Calculated properties

CuC2As3 in Cmcm by r²SCAN+D3(BJ) → formation energy 0.97 eV per atom
Ac₃CsK₂Te₆ in C2/m, No. 12 by DFT-r2SCAN → formation energy -1.78 eV per atom
YCu4Zn2 in I4/mmm by TM (remark: doubtful: it includes the strain energy of another functional's geometry) → formation energy -0.21 eV per atom
Cu3VS3Se in R3m by DFT-r2SCAN → formation energy -0.70 eV per atom
CuRu₂ in P6̄m2, No. 187 by DFT-r2SCAN → formation energy 0.18 eV per atom
Ni₅Sc in F4̄3m, No. 216 by r²SCAN-L → formation energy -0.24 eV per atom
AlLuO₇Si₂ in C2, No. 5 by DFT-r2SCAN → formation energy -3.29 eV per atom
CuZr₄ in I4/mmm, No. 139 by SG4 → formation energy -0.07 eV per atom
Nb₃Te₂ in I4/mmm, No. 139 by r²SCAN+rVV10 (remark: doubtful: it includes the strain energy of another functional's geometry) → formation energy -0.42 eV per atom
ordered Mg₀.₅Zn₀.₅Lu in P4/mmm, No. 123 by vdW-DF2 → formation energy -0.18 eV per atom
ordered Zn₀.₄Mg₀.₆Te in I4̄m2, No. 119 by DFT (LDA) → formation energy -0.64 eV per atom
Sc2CSe in P63/mmc by mBEEF → formation energy -1.31 eV per atom
AgBiOSe in P4/nmm, No. 129 by rVV10 → formation energy -0.70 eV per atom
2H-ScCuO2 in P63/mmc by RPA@r²SCAN → formation energy -2.64 eV per atom
AuNiPdSn in P3m1, No. 156 by WC → formation energy 0.04 eV per atom
ordered In₀.₅Al₀.₅As₀.₇₅P₀.₂₅ in Pmm2, No. 25 by DFT-PBEsol → formation energy -0.32 eV per atom